Simulation summary

We ran diffusion Monte Carlo on cohesion (with LDA's fixed nodes) on Be₆As₃P (#137) and found that its DMC cohesive energy is 3.41 eV per atom. We ran HSE06 on Cs₂NaTlW₂O₈ (#156) and found that its volume per atom is 20.4 Å³/atom.